[DFT (r2SCAN)] Ti2CuO in #129: crystal density = 6.19 g/cm^3, decomposition energy (negative if stable) = 55 meV/atom, cohesive energy = 5.47 eV/atom, density of states at the Fermi level = 0.45 per eV per atom
[DFT (r2SCAN)] Ag2BeSiS4 in #82: crystal density = 4.14 g/cm^3, cohesive energy = 3.91 eV/atom